{"compound": "m-HfO₂(1̄11) with surface hydroxyls present as bridging OH (2.3 nm⁻²) and terminal OH (2.3 nm⁻²)", "system": "reaction [C4H9S]* + MoO2Cl2 → Cl* + [C4H9S]MoO2Cl* at a full inhibitor layer of butanethiol (bound by BuSH + OH* → C4H9S* + H2O; 3.8 per nm²), less one molecule per cell,, 1.31 nm² surface unit cell", "method": "rev-vdW-DF2//r²SCAN+rVV10", "remark": "not checked against measurements; from a constrained structure, not a true saddle", "transition-state energy relative to the separated reactants [eV]": -0.82, "activation barrier relative to the adsorbed state [eV]": 0.85}
{"compound": "bare TiN(100) slab", "system": "reaction Mo(CO)6 → Mo(CO)5* + CO* at a full inhibitor layer of ethanol (bound by EtOH → C2H5O* + ½ H2; 6.7 per nm²), less one molecule per cell,, 1.78 nm² surface unit cell", "method": "r²SCAN+rVV10", "remark": "not checked against measurements", "transition-state energy relative to the separated reactants [eV]": 0.64, "activation barrier relative to the adsorbed state [eV]": 1.21, "increase in TS energy caused by the inhibitor, relative to the uninhibited surface, each at its best site [eV]": 1.73}
{"compound": "clean Ru(0001) surface", "system": "reaction HfCp(NMe2)3 → C11H22HfN3* + H* (by C-H scission; HfCp(NMe2)3 = (cyclopentadienyl)tris(dimethylamido)hafnium) at a full inhibitor layer of 1-octanethiol (bound by OctSH → C8H17S* + ½ H2; 5.7 per nm²), less one molecule per cell,, 1.57 nm² surface unit cell", "method": "optB88-vdW//r²SCAN+rVV10", "remark": "not checked against measurements; from a constrained structure, not a true saddle; the inhibitors move aside, over an unknown barrier; the reference layer relaxed to a lower form", "transition-state energy relative to the separated reactants [eV]": 3.39, "activation barrier relative to the adsorbed state [eV]": 4.20, "increase in TS energy caused by the inhibitor, relative to the uninhibited surface, each at its best site [eV]": 5.57}
{"compound": "clean Cu(111) surface", "system": "reaction Ru(EtCp)2 → Ru(EtCp)* + EtCp* (Ru(EtCp)2 = bis(ethylcyclopentadienyl)ruthenium) at a full inhibitor layer of butyltrihydroxysilane (bound by Si(nBu)(OH)3 → SiC4H11O3* + ½ H2; 5.4 per nm²), 1.48 nm² surface unit cell", "method": "optB88-vdW//r²SCAN+rVV10", "remark": "not checked against measurements; a surface atom is drawn up, over an unknown barrier; from a constrained structure, not a true saddle; the reference layer relaxed to a lower form", "transition-state energy relative to the separated reactants [eV]": 3.67, "activation barrier relative to the adsorbed state [eV]": 4.37}
{"compound": "clean Mo(110) surface", "system": "reaction [C6H5N]H* + InCp → [C6H5N]In* + CpH (InCp = (cyclopentadienyl)indium) at a full inhibitor layer of aniline (bound by aniline → C6H6N* + ½ H2; 2.6 per nm²), 1.54 nm² surface unit cell", "method": "r²SCAN+rVV10", "remark": "not checked against measurements; an unconfirmed saddle", "transition-state energy relative to the separated reactants [eV]": 1.17, "activation barrier relative to the adsorbed state [eV]": 1.73}
{"compound": "W(110) with a (2×1) overlayer of 0.5 ML O in threefold hollow sites", "system": "reaction [C4H9S]* + MoCl5 → Cl* + [C4H9S]MoCl4 at a full inhibitor layer of butanethiol (bound by BuSH → C4H9S* + ½ H2; 5.3 per nm²), 1.70 nm² surface unit cell", "method": "rev-vdW-DF2//r²SCAN+rVV10", "remark": "not checked against measurements; a higher saddle may lie on the way; an inhibitor lifts off the surface, over an unknown barrier; from a constrained structure, not a true saddle", "transition-state energy relative to the separated reactants [eV]": 0.56}
{"compound": "amorphous SiO2 with 4.1 OH per nm²", "system": "reaction O-[C10H23Si]* + HfCl4 → O-HfCl3* + [C10H23Si]Cl at a full inhibitor layer of (dimethylamino)dimethyl(octyl)silane (bound by SiMe2(nOct)(NMe2) + H* → SiC10H23* + C2H7N; 2.8 per nm²), less one molecule per cell,, 1.45 nm² cell", "method": "rev-vdW-DF2//r²SCAN+rVV10", "remark": "not checked against measurements; an unconfirmed saddle; one patch of a glass that a learned potential made; the reference layer relaxed to a lower form; the slab has a lower form", "transition-state energy relative to the separated reactants [eV]": 1.34, "activation barrier relative to the adsorbed state [eV]": 2.07}